First-principles data

| Compound | Case | Functional | Remark | Result |
|---|---|---|---|---|
| SiH2I2 adsorbed on Ni/Si-terminated NiSi(111) precovered with 1.9 dmap per nm² | 1.54 nm² cell, dmap: 1-dimethylamino-2-propoxide | rev-vdW-DF2 | the layer has a lower arrangement that the search missed | nearest-neighbour distance from adsorbate Si to surface Si 2.38 angstrom; shortest adsorbate-to-substrate Si–Ni bond distance 2.53 angstrom; shortest adsorbate-to-substrate H–Ni bond distance 1.64 angstrom; longest I-Si bond length in the adsorbate 2.87 angstrom; longest Si-H bond length in the adsorbate 1.62 angstrom |
| SiCl on Mo₃Si(110) with Si termination and an C precoverage of 8.9 per nm² | supercell area of 1.35 nm² | rev-vdW-DF2 | the surface itself rearranges; the layer rearranges into a higher form than its reference, and a lower one may exist; may include a further rebuilding of the surface | nearest-neighbour distance from adsorbate Si to surface Si 2.33 angstrom; shortest adsorbate-to-substrate Si–Mo bond distance 2.65 angstrom; d(Si–Cl) in the adsorbate 2.10 angstrom |
| SiH₂Cl* on ScSi(010) (Sc/Si termination, cell with c < a < b) | - | rev-vdW-DF2 | some starts fell apart, so it may be short-lived | nearest-neighbour distance from adsorbate Si to surface Si 2.88 angstrom; shortest adsorbate-to-substrate H–Sc bond distance 2.07 angstrom; shortest adsorbate-to-substrate Cl–Sc bond distance 2.86 angstrom; longest Si-H bond length in the adsorbate 1.59 angstrom |
| SiH₃ on Si-terminated tetragonal WSi₂(112) in the presence of preadsorbed oxygen (12.9 × 10¹⁴ atoms/cm²) | supercell area of 1.24 nm² | rev-vdW-DF2 | the surface itself rearranges; may include a further rebuilding of the surface | nearest-neighbour distance from adsorbate Si to surface Si 2.40 angstrom; longest Si-H bond length in the adsorbate 1.56 angstrom |